## gas-phase reaction GeH3(SiH3) → GeH2(SiH3) + H
PBE0-D3(BJ) results
R(Ge-H_LG) in the reactant, LG = leaving group: 1.529 Å
total Wiberg-Mayer bond index to the leaving ligand: 0.97
relaxed force constant (1/compliance constant) of the scissile bond: 266 N/m
Q_Bader(L), L = leaving ligand, reactant geometry: -0.34 e
vertical electronic dissociation energy (unrelaxed fragments): 349 kJ mol⁻¹

## the gas-phase reaction GeH3(OEt) → GeH2(OEt) + H
PBE0-D3(BJ) results
R(Ge-H_LG) in the reactant, LG = leaving group: 1.533 Å
total Wiberg-Mayer bond index to the leaving ligand: 0.93
relaxed force constant (1/compliance constant) of the scissile bond: 263 N/m
Q_Bader(L), L = leaving ligand, reactant geometry: -0.35 e
vertical electronic dissociation energy (unrelaxed fragments): 353 kJ mol⁻¹

## gas-phase reaction GeH3Me → GeH2Me + H
PBE0-D3(BJ) results
R(Ge-H_LG) in the reactant, LG = leaving group: 1.530 Å
total Wiberg-Mayer bond index to the leaving ligand: 0.96
relaxed force constant (1/compliance constant) of the scissile bond: 266 N/m
Q_Bader(L), L = leaving ligand, reactant geometry: -0.36 e
vertical electronic dissociation energy (unrelaxed fragments): 361 kJ mol⁻¹

## the gas-phase reaction GeH3Cl → GeH2Cl + H
PBE0-D3(BJ) results
R(Ge-H_LG) in the reactant, LG = leaving group: 1.523 Å
total Wiberg-Mayer bond index to the leaving ligand: 0.94
relaxed force constant (1/compliance constant) of the scissile bond: 276 N/m
Q_Bader(L), L = leaving ligand, reactant geometry: -0.32 e
vertical electronic dissociation energy (unrelaxed fragments): 352 kJ mol⁻¹

## the gas-phase reaction GeH3(NMe2) → GeH2(NMe2) + H
PBE0-D3(BJ) results
R(Ge-H_LG) in the reactant, LG = leaving group: 1.542 Å
total Wiberg-Mayer bond index to the leaving ligand: 0.91
relaxed force constant (1/compliance constant) of the scissile bond: 250 N/m
Q_Bader(L), L = leaving ligand, reactant geometry: -0.37 e
vertical electronic dissociation energy (unrelaxed fragments): 338 kJ mol⁻¹

## the gas-phase reaction GeH2F2 → GeHF2 + H
PBE0-D3(BJ) results
R(Ge-H_LG) in the reactant, LG = leaving group: 1.518 Å
total Wiberg-Mayer bond index to the leaving ligand: 0.91
relaxed force constant (1/compliance constant) of the scissile bond: 285 N/m
Q_Bader(L), L = leaving ligand, reactant geometry: -0.31 e
vertical electronic dissociation energy (unrelaxed fragments): 355 kJ mol⁻¹